Simulation summary

r2SCAN predicts that a (110)-oriented Ag<sub>7</sub>In<sub>3</sub> surface (C2/m, monoclinic) (film 8.1 angstroms in thickness) (remark: doubtful) has a density of states within about 0.2 eV of the Fermi level of 0.283 states/eV per atom. HSEsol gives a (001)-oriented KMnF<sub>3</sub> surface (P2<sub>1</sub>/m, monoclinic) (film 8.8 angstroms in thickness) (remark: not the ground state) a largest spin moment on one atom of 4.436 μB. r2SCAN+rVV10 predicts that neutral antisite molybdenum on the sulfur sublattice (site 4 of 8) in ZrNb<sub>2</sub>MoS<sub>8</sub> (P3m1, trigonal) (36-atom cell, chemical potentials of the pure elements) (remark: doubtful: a label or description may not fit the structure that was computed) has a defect formation energy of 3.71 eV. HSE06 gives a (010)-oriented La<sub>3</sub>GaO surface (C2/m, monoclinic) (film 8.7 angstroms in thickness) a calculated band gap of 0.00 eV. PBEsol+U predicts that a gadolinium-for-lanthanum substitution in LaPdSi (I4<sub>1</sub>md, tetragonal) (doped with 25% gadolinium) has a density of states within about 0.4 eV of the Fermi level of 0.663 states/eV per atom, a spin polarisation near the Fermi level of 2.52 %, a net spin moment of the cell of 7.255 μB and a largest spin moment on one atom of 6.928 μB. HSE06 predicts that CrTeBr (P-1, triclinic) has a calculated band gap of 0.79 eV. LDA gives the (010) surface of Sc5ZrN6 (C2/m) (14.3 Å film) (remark: doubtful: it includes the strain energy of another functional's geometry) a surface energy of 3.06 J/m2. vdW-DF predicts that Bi substituting for Te in MgTe (R-3m) (1 in 14) has a net spin moment of the cell of 1 μB and a largest spin moment on one atom of 0.498 μB. BLYP predicts that Al substituting for V in Ni3V2O8 (Cmce) (1 in 4) (remark: doubtful: it includes the strain energy of another functional's geometry) has a substitution energy of 1.61 eV. r2SCAN+rVV10 predicts that S substituting for N (site 1 of 6) in YSc3In2N6 (P3m1) (1 in 24) has a calculated widest gap near the Fermi level of 0.856 eV and a calculated gap between filled and empty levels of 0.000 eV. optB86b-vdW gives CrMn<sub>2</sub>Si (P4/mmm, tetragonal) a density of states within about 0.4 eV of the Fermi level of 0.784 states/eV per atom. r2SCAN+D3(BJ) predicts that a sheet of NbReS<sub>4</sub> (P-1, triclinic) (number of layers: 2) has a work function of 5.89 eV.